We ran r2SCAN on a hydrogen–nitrogen defect pair (Hᵢ–Nᵢ) in baddeleyite-type HfO₂ (charge +2, atom: Hf with 7 O at 2.02 to 2.25 Å, 1 H at 2.38 Å and 1 N at 2.45 Å, 2.4 Å from the defect) and found that its Bader charge of Hf (ground state) is 2.61 e and its change in the Bader charge of Hf (from the perfect crystal) is -0.04 e.
When an N atom (bonded to 2 C and Hf; one of 2 alike) of intact adsorbed HfCp(NMe2)3 on clean (110)-oriented NiAl surface (θ = 1.08 nm⁻²) is calculated with r2SCAN ΔSCF on r2SCAN+rVV10 geometries (remark: not checked against measurements), the initial-state part of the N 1s shift (relative to N bonded to 2 C and Hf in gaseous HfCp(NMe2)3, after adding the adsorbate-free surface's work function) is 2.12 eV.
When a free pair of neutral chromium and mercury atoms (head-on approach along the lowest potential curve found, at the stated c.m. energy) is calculated with scalar-relativistic ωB97M-V (remark: not checked against measurements), the distance of closest approach (at 1000 eV) is 0.651 Å and the distance of closest approach (at 3000 eV) is 0.4682 Å.
We ran r2SCAN+rVV10 on a free-standing (001) film of 6 cation layers cut from polar orthorhombic (Pca21) Hf0.5Zr0.5O2 (polar axis c, Hf and Zr in alternate planes, 1×2 cell, with 2 × (OH⁻ added on the positive face and H⁺ added on the negative face), doped with 2 La for Hf and 1 O vacancy per 53 Å² cell, dopants in the middle layers) (remark: not checked against measurements; the doped film is only metastable) and found that its solution energy (taking up hexagonal La2O3 and giving off monoclinic HfO2) is 0.449 eV per La.